Simulation summary

MgTiN2 (R-3m, #166)
functional: DFT-HSE06
hole Fermi surface complexity factor (HSE06): 1.8
minimum effective mass of holes over all directions at the HSE06 level: 0.38 m_e
HSE06 hole effective mass along the heaviest direction: 2.06 m_e
smallest HSE06 direct gap between the top two valence bands near the band edge: 0.02 eV
assured HSE06 complexity factor for holes: 1.8
assured DOS mass m_d* for holes from HSE06: 0.77 m_e

CuGa2AsS2 (I-4m2, #119)
functional: DFT-HSE06
hole Fermi surface complexity factor (HSE06): 1.3
minimum effective mass of holes over all directions at the HSE06 level: 0.60 m_e
HSE06 hole effective mass along the heaviest direction: 0.77 m_e
smallest HSE06 direct gap between the top two valence bands near the band edge: 0.03 eV
assured HSE06 complexity factor for holes: 1.3
assured DOS mass m_d* for holes from HSE06: 0.77 m_e

chalcopyrite BeSiAs2
functional: DFT-HSE06
hole Fermi surface complexity factor (HSE06): 1.8
minimum effective mass of holes over all directions at the HSE06 level: 0.38 m_e
HSE06 hole effective mass along the heaviest direction: 0.39 m_e
smallest HSE06 direct gap between the top two valence bands near the band edge: 0.01 eV
assured HSE06 complexity factor for holes: 1.8
assured DOS mass m_d* for holes from HSE06: 0.56 m_e

Ga2GeTe (I-42d, #122)
functional: DFT-HSE06
hole Fermi surface complexity factor (HSE06): 0.9
minimum effective mass of holes over all directions at the HSE06 level: 0.29 m_e
HSE06 hole effective mass along the heaviest direction: 0.37 m_e
smallest HSE06 direct gap between the top two valence bands near the band edge: 0.07 eV
assured HSE06 complexity factor for holes: 0.9
assured DOS mass m_d* for holes from HSE06: 0.28 m_e

Cu2MgSiS4 (Pmn21)
functional: DFT-HSE06
hole Fermi surface complexity factor (HSE06): 1.3
minimum effective mass of holes over all directions at the HSE06 level: 0.53 m_e
HSE06 hole effective mass along the heaviest direction: 2.82 m_e
smallest HSE06 direct gap between the top two valence bands near the band edge: 0.14 eV
assured HSE06 complexity factor for holes: 1.3
assured DOS mass m_d* for holes from HSE06: 1.32 m_e

B3 aluminum arsenide
functional: DFT-HSE06
hole Fermi surface complexity factor (HSE06): 2.1
minimum effective mass of holes over all directions at the HSE06 level: 0.56 m_e
HSE06 hole effective mass along the heaviest direction: 0.56 m_e
smallest HSE06 direct gap between the top two valence bands near the band edge: 0.00 eV
assured HSE06 complexity factor for holes: 2.1
assured DOS mass m_d* for holes from HSE06: 0.92 m_e

CdSbP (C2)
functional: DFT-HSE06
hole Fermi surface complexity factor (HSE06): 5.9
minimum effective mass of holes over all directions at the HSE06 level: 0.07 m_e
HSE06 hole effective mass along the heaviest direction: 5.13 m_e
smallest HSE06 direct gap between the top two valence bands near the band edge: 0.20 eV
assured HSE06 complexity factor for holes: 5.9
assured DOS mass m_d* for holes from HSE06: 0.65 m_e

ZnSnSbAs (Cc)
functional: DFT-HSE06
hole Fermi surface complexity factor (HSE06): 1.3
minimum effective mass of holes over all directions at the HSE06 level: 0.08 m_e
HSE06 hole effective mass along the heaviest direction: 0.76 m_e
smallest HSE06 direct gap between the top two valence bands near the band edge: 0.09 eV
assured HSE06 complexity factor for holes: 1.3
assured DOS mass m_d* for holes from HSE06: 0.22 m_e

Cu2CdSnSe2S2 (C2, #5)
functional: DFT-HSE06
hole Fermi surface complexity factor (HSE06): 1.3
minimum effective mass of holes over all directions at the HSE06 level: 0.75 m_e
HSE06 hole effective mass along the heaviest direction: 1.04 m_e
smallest HSE06 direct gap between the top two valence bands near the band edge: 0.02 eV
assured HSE06 complexity factor for holes: 1.3
assured DOS mass m_d* for holes from HSE06: 1.03 m_e

MgHgSn2P4 (I-4, #82)
functional: DFT-HSE06
hole Fermi surface complexity factor (HSE06): 1.6
minimum effective mass of holes over all directions at the HSE06 level: 0.59 m_e
HSE06 hole effective mass along the heaviest direction: 0.63 m_e
smallest HSE06 direct gap between the top two valence bands near the band edge: 0.02 eV
assured HSE06 complexity factor for holes: 1.6
assured DOS mass m_d* for holes from HSE06: 0.83 m_e

Cd3ZnSe4 (P-43m, #215)
functional: DFT-HSE06
hole Fermi surface complexity factor (HSE06): 1.9
minimum effective mass of holes over all directions at the HSE06 level: 0.76 m_e
HSE06 hole effective mass along the heaviest direction: 0.76 m_e
smallest HSE06 direct gap between the top two valence bands near the band edge: 0.00 eV
assured HSE06 complexity factor for holes: 1.9
assured DOS mass m_d* for holes from HSE06: 1.16 m_e

AgGaTeSe (I212121)
functional: DFT-HSE06
hole Fermi surface complexity factor (HSE06): 0.8
minimum effective mass of holes over all directions at the HSE06 level: 0.39 m_e
HSE06 hole effective mass along the heaviest direction: 0.66 m_e
smallest HSE06 direct gap between the top two valence bands near the band edge: 0.09 eV
assured HSE06 complexity factor for holes: 0.8
assured DOS mass m_d* for holes from HSE06: 0.41 m_e

Cu3In2GaSe6 (C2, #5)
functional: DFT-HSE06
hole Fermi surface complexity factor (HSE06): 1.1
minimum effective mass of holes over all directions at the HSE06 level: 0.69 m_e
HSE06 hole effective mass along the heaviest direction: 0.84 m_e
smallest HSE06 direct gap between the top two valence bands near the band edge: 0.03 eV
assured HSE06 complexity factor for holes: 1.1
assured DOS mass m_d* for holes from HSE06: 0.81 m_e

In2SnTe4 (I-4, #82)
functional: DFT-HSE06
hole Fermi surface complexity factor (HSE06): 6.5
minimum effective mass of holes over all directions at the HSE06 level: 0.37 m_e
HSE06 hole effective mass along the heaviest direction: 4.23 m_e
smallest HSE06 direct gap between the top two valence bands near the band edge: 0.52 eV
assured HSE06 complexity factor for holes: 6.5
assured DOS mass m_d* for holes from HSE06: 1.83 m_e

wurtzite boron phosphide
functional: DFT-HSE06
hole Fermi surface complexity factor (HSE06): 1.2
minimum effective mass of holes over all directions at the HSE06 level: 0.40 m_e
HSE06 hole effective mass along the heaviest direction: 0.57 m_e
smallest HSE06 direct gap between the top two valence bands near the band edge: 0.03 eV
assured HSE06 complexity factor for holes: 1.2
assured DOS mass m_d* for holes from HSE06: 0.50 m_e

PtSiSb (Pbca)
functional: DFT-HSE06
hole Fermi surface complexity factor (HSE06): 4.9
minimum effective mass of holes over all directions at the HSE06 level: 0.21 m_e
HSE06 hole effective mass along the heaviest direction: 0.33 m_e
smallest HSE06 direct gap between the top two valence bands near the band edge: 0.21 eV
assured HSE06 complexity factor for holes: 4.4
assured DOS mass m_d* for holes from HSE06: 0.66 m_e

silver thioarsenate (Ag3AsS4) (Pmn21, #31)
functional: DFT-HSE06
hole Fermi surface complexity factor (HSE06): 2.8
minimum effective mass of holes over all directions at the HSE06 level: 0.82 m_e
HSE06 hole effective mass along the heaviest direction: 4.02 m_e
smallest HSE06 direct gap between the top two valence bands near the band edge: 0.00 eV
assured HSE06 complexity factor for holes: 2.8
assured DOS mass m_d* for holes from HSE06: 3.14 m_e

Ca2CdP2 (Cmc21, #36)
functional: DFT-HSE06
hole Fermi surface complexity factor (HSE06): 1.4
minimum effective mass of holes over all directions at the HSE06 level: 0.24 m_e
HSE06 hole effective mass along the heaviest direction: 1.52 m_e
smallest HSE06 direct gap between the top two valence bands near the band edge: 0.08 eV
assured HSE06 complexity factor for holes: 1.4
assured DOS mass m_d* for holes from HSE06: 0.62 m_e

PbSnTe2 (R-3m)
functional: DFT-HSE06
hole Fermi surface complexity factor (HSE06): 3.9
minimum effective mass of holes over all directions at the HSE06 level: 0.04 m_e
HSE06 hole effective mass along the heaviest direction: 0.04 m_e
smallest HSE06 direct gap between the top two valence bands near the band edge: 1.34 eV
assured HSE06 complexity factor for holes: 1.2
assured DOS mass m_d* for holes from HSE06: 0.05 m_e

MgTe (F-43m)
functional: DFT-HSE06
hole Fermi surface complexity factor (HSE06): 2.0
minimum effective mass of holes over all directions at the HSE06 level: 0.92 m_e
HSE06 hole effective mass along the heaviest direction: 0.92 m_e
smallest HSE06 direct gap between the top two valence bands near the band edge: 0.00 eV
assured HSE06 complexity factor for holes: 2.0
assured DOS mass m_d* for holes from HSE06: 1.48 m_e

CuZn2GaTe4 (I-42m, #121)
functional: DFT-HSE06
hole Fermi surface complexity factor (HSE06): 1.5
minimum effective mass of holes over all directions at the HSE06 level: 0.42 m_e
HSE06 hole effective mass along the heaviest direction: 0.42 m_e
smallest HSE06 direct gap between the top two valence bands near the band edge: 0.02 eV
assured HSE06 complexity factor for holes: 1.5
assured DOS mass m_d* for holes from HSE06: 0.55 m_e

AgIrS2 (P21/m)
functional: DFT-HSE06
hole Fermi surface complexity factor (HSE06): 7.6
minimum effective mass of holes over all directions at the HSE06 level: 0.67 m_e
HSE06 hole effective mass along the heaviest direction: 1.17 m_e
smallest HSE06 direct gap between the top two valence bands near the band edge: 0.25 eV
assured HSE06 complexity factor for holes: 4.4
assured DOS mass m_d* for holes from HSE06: 2.39 m_e

cadmium tetraphosphide (CdP4) (P21/c, #14)
functional: DFT-HSE06
hole Fermi surface complexity factor (HSE06): 1.2
minimum effective mass of holes over all directions at the HSE06 level: 0.15 m_e
HSE06 hole effective mass along the heaviest direction: 0.76 m_e
smallest HSE06 direct gap between the top two valence bands near the band edge: 0.59 eV
assured HSE06 complexity factor for holes: 1.2
assured DOS mass m_d* for holes from HSE06: 0.31 m_e

AgCuAl2Te4 (I-4, #82)
functional: DFT-HSE06
hole Fermi surface complexity factor (HSE06): 1.0
minimum effective mass of holes over all directions at the HSE06 level: 0.49 m_e
HSE06 hole effective mass along the heaviest direction: 0.62 m_e
smallest HSE06 direct gap between the top two valence bands near the band edge: 0.02 eV
assured HSE06 complexity factor for holes: 1.0
assured DOS mass m_d* for holes from HSE06: 0.58 m_e